Q: What does r2SCAN + SOC give for positive charge carriers (holes) in Ge2As2Te5 (No. 164) (remark: The undoped crystal's own electrons and holes change the coefficient by 10 μV/K or more up to 10¹⁸ per cm³ at 300 K, up to 10¹⁹ at 600 K and up to 10²⁰ at 900 K, and the second set's often at heavier doping and lower temperature too. Those values hang on the gap, and on giving electrons and holes the same relaxation time. r2SCAN usually makes a gap too narrow. HSE06 gives these bands a gap of 0.37 eV)?
A: The thermoelectric power (TEP) at 900 K with doping of 1e+18 per cubic centimetre is 0 uV/K, the thermoelectric power (TEP) at 900 K with doping of 1e+19 per cubic centimetre is 27 uV/K, the thermoelectric power (TEP) at 900 K with doping of 1e+20 per cubic centimetre is 179 uV/K and the thermoelectric power (TEP) at 900 K with doping of 1e+21 per cubic centimetre is 104 uV/K.

Q: What does r2SCAN + SOC give for conduction electrons in GaAlAsP (No. 160)?
A: The thermoelectric power (TEP) at 900 K with doping of 1e+18 per cubic centimetre is -656 uV/K, the thermoelectric power (TEP) at 900 K with doping of 1e+19 per cubic centimetre is -458 uV/K, the thermoelectric power (TEP) at 900 K with doping of 1e+20 per cubic centimetre is -268 uV/K and the thermoelectric power (TEP) at 900 K with doping of 1e+21 per cubic centimetre is -120 uV/K.

Task: estimate the r2SCAN + SOC result for positive charge carriers (holes) in K2GeSe3 (No. 2).
Answer: thermoelectric power (TEP) at 900 K with doping of 1e+18 per cubic centimetre 793 uV/K, thermoelectric power (TEP) at 900 K with doping of 1e+19 per cubic centimetre 595 uV/K, thermoelectric power (TEP) at 900 K with doping of 1e+20 per cubic centimetre 396 uV/K and thermoelectric power (TEP) at 900 K with doping of 1e+21 per cubic centimetre 197 uV/K

Task: estimate the r2SCAN + SOC result for positive charge carriers (holes) in Mg6PdO8 (No. 225) (remark: The holes are so heavy that they may hop rather than move in bands, which the calculation assumes).
Answer: thermoelectric power (TEP) at 900 K with doping of 1e+18 per cubic centimetre 927 uV/K, thermoelectric power (TEP) at 900 K with doping of 1e+19 per cubic centimetre 729 uV/K, thermoelectric power (TEP) at 900 K with doping of 1e+20 per cubic centimetre 531 uV/K and thermoelectric power (TEP) at 900 K with doping of 1e+21 per cubic centimetre 335 uV/K

Task: estimate the HSE06 + SOC result for holes in NbRhSn (F-43m).
Answer: thermoelectric power (TEP) at 900 K with doping of 1e+18 per cubic centimetre 810 uV/K, thermoelectric power (TEP) at 900 K with doping of 1e+19 per cubic centimetre 634 uV/K, thermoelectric power (TEP) at 900 K with doping of 1e+20 per cubic centimetre 438 uV/K and thermoelectric power (TEP) at 900 K with doping of 1e+21 per cubic centimetre 254 uV/K

Q: What does r2SCAN + SOC give for holes in Ba2Mg(BO3)2 (R-3m)?
A: The thermoelectric power (TEP) at 900 K with doping of 1e+18 per cubic centimetre is 735 uV/K, the thermoelectric power (TEP) at 900 K with doping of 1e+19 per cubic centimetre is 537 uV/K, the thermoelectric power (TEP) at 900 K with doping of 1e+20 per cubic centimetre is 341 uV/K and the thermoelectric power (TEP) at 900 K with doping of 1e+21 per cubic centimetre is 165 uV/K.

Q: What does HSE06 + SOC give for conduction electrons in Pb3Ga3Ge2SbO14 (No. 150)?
A: The thermoelectric power (TEP) at 900 K with doping of 1e+18 per cubic centimetre is -561 uV/K, the thermoelectric power (TEP) at 900 K with doping of 1e+19 per cubic centimetre is -364 uV/K and the thermoelectric power (TEP) at 900 K with doping of 1e+20 per cubic centimetre is -178 uV/K.

Task: estimate the r2SCAN + SOC result for conduction electrons in Ba2MgTeO6 (No. 225).
Answer: thermoelectric power (TEP) at 900 K with doping of 1e+18 per cubic centimetre -512 uV/K, thermoelectric power (TEP) at 900 K with doping of 1e+19 per cubic centimetre -316 uV/K and thermoelectric power (TEP) at 900 K with doping of 1e+20 per cubic centimetre -139 uV/K

Q: What does HSE06 + SOC give for electrons in Zn2TeSe (I-42d)?
A: The thermoelectric power (TEP) at 900 K with doping of 1e+18 per cubic centimetre is -378 uV/K, the thermoelectric power (TEP) at 900 K with doping of 1e+19 per cubic centimetre is -192 uV/K and the thermoelectric power (TEP) at 900 K with doping of 1e+20 per cubic centimetre is -76 uV/K.

Q: What does HSE06 + SOC give for positive charge carriers (holes) in SrCa4O5 (No. 12)?
A: The thermoelectric power (TEP) at 900 K with doping of 1e+18 per cubic centimetre is 810 uV/K, the thermoelectric power (TEP) at 900 K with doping of 1e+19 per cubic centimetre is 611 uV/K, the thermoelectric power (TEP) at 900 K with doping of 1e+20 per cubic centimetre is 414 uV/K and the thermoelectric power (TEP) at 900 K with doping of 1e+21 per cubic centimetre is 224 uV/K.

Task: estimate the HSE06 + SOC result for holes in CuPt-ordered InGaP2 (R3m).
Answer: thermoelectric power (TEP) at 900 K with doping of 1e+18 per cubic centimetre 650 uV/K, thermoelectric power (TEP) at 900 K with doping of 1e+19 per cubic centimetre 452 uV/K, thermoelectric power (TEP) at 900 K with doping of 1e+20 per cubic centimetre 263 uV/K and thermoelectric power (TEP) at 900 K with doping of 1e+21 per cubic centimetre 112 uV/K

Task: estimate the HSE06 + SOC result for positive charge carriers (holes) in SrZr(BO3)2 (No. 148).
Answer: thermoelectric power (TEP) at 900 K with doping of 1e+18 per cubic centimetre 829 uV/K, thermoelectric power (TEP) at 900 K with doping of 1e+19 per cubic centimetre 630 uV/K, thermoelectric power (TEP) at 900 K with doping of 1e+20 per cubic centimetre 432 uV/K and thermoelectric power (TEP) at 900 K with doping of 1e+21 per cubic centimetre 235 uV/K